DFT results

Q: What does r2SCAN+rVV10 give for AuRb₃Te in No. 11?
A: The Te 5p orbital occupancy per atom is 5.3 and the occupied Te 5p band center relative to the valence band maximum is -1.66 eV.

Q: What does r2SCAN+rVV10 give for C₁₄H₁₃PS in No. 4?
A: The elastic constant C11 is 20.8 GPa, the elastic constant C12 is 6.8 GPa, the elastic constant C13 is 4.5 GPa, the elastic constant C22 is 14.6 GPa, the elastic constant C23 is 8.2 GPa and the elastic constant C33 is 18.2 GPa.

Q: What does r2SCAN+U give for MgMn₅TiP₆O₂₄ in No. 1?
A: The calculated smallest direct gap is 0.94 eV.

Task: estimate the r2SCAN+rVV10 shifted to the HSE06 gap result for HfBa₂SeS₃ in No. 71.
Answer: refractive index extrapolated to infinite wavelength 2.52, ε_inf 6.37, refractive index n (λ = 589 nm) 2.74, Δn (long-wavelength limit) 0.073, birefringence Δn at 589 nm 0.093 and photon energy hν at the 1 per micron onset of direct absorption 1.71 eV

Task: estimate the DFT (r2SCAN) result for CsPt4O8 in R-3m.
Answer: net spin moment 0.08 μB per atom

Task: estimate the DFT (r2SCAN) result for Co₄Mn₃Ge₆ in No. 35.
Answer: net spin moment 0.80 μB per atom

Task: estimate the DFT (r2SCAN) result for Pt₉CrV₂ in No. 123.
Answer: formation enthalpy -0.47 eV/atom

Q: What does DFT (r2SCAN) give for Np₂NiKS₄ in No. 63?
A: The net spin moment is 0.88 μB per atom.

Q: What does DFT (r2SCAN) give for Cr₄GeC₂S in No. 187?
A: The average net Bader charge per Cr atom is 1.21 e, the average net Bader charge per Ge atom is -0.63 e, the average net Bader charge per C atom is -1.58 e and the average net Bader charge per S atom is -1.07 e.

Task: estimate the r2SCAN+rVV10 result for alpha-AuSe in C2/m.
Answer: unscreened free-carrier plasma energy ħω_p 1.81 eV, smallest eigenvalue of the unscreened plasma frequency tensor 0.19 eV, energy of the lowest-lying plasmon 10.12 eV, solar absorptivity of the opaque material 60 %, luminous transmittance T_lum for a 10 nm thin film 42 % and hyperbolic window width 0.11 eV

Q: What does r2SCAN+U+rVV10 give for Mn₅O₉F in No. 1?
A: The elastic constant C24 is -5.3 GPa, the elastic constant C25 is 13.7 GPa, the elastic constant C26 is 50.0 GPa, the elastic constant C34 is -7.6 GPa, the elastic constant C35 is 71.8 GPa and the elastic constant C36 is 2.4 GPa.

Q: What does r2SCAN+rVV10 give for Cs2CoSe2 in Ibam?
A: The Co quadrupolar coupling constant C_Q (absolute value) is 20.7 MHz, the highest NQR transition frequency for Co is 4.23 MHz, the electric field gradient V_zz at Se is -8.69 ×10²¹ V/m² and the η_Q(Se) is 0.05.